compound & case & functional & remark & result \\
\hline
m-Hf₀.₅Zr₀.₅O₂ (001) slab in vacuum (P21/c, 6 cation layers) & Hf and Zr in alternate planes, 2×1 cell, bare, doped with 1 Ta for Hf and 1 N for O per 53 Å² cell, dopants in the middle layers & r²SCAN+rVV10 & not checked against measurements & doping energy with monoclinic TaON as Ta reservoir and monoclinic HfO₂ as product phase 0.504 eV per Ta \\
freestanding (100)-oriented ZrO₂ thin film 6 cation layers thick, cut from the ferroelectric orthorhombic Pca2_1 phase & polar axis c, 1×2 cell, bare, doped with 1 Ta for Zr and 1 N for O per 51 Å² cell, dopants in the middle layers & LDA on r²SCAN+rVV10 geometries & not checked against measurements; the doped film is only metastable & doping energy with monoclinic TaON as Ta reservoir and monoclinic ZrO₂ as product phase 0.682 eV per Ta; magnitude of the doping-induced change in the vacuum-level step 0.03 eV \\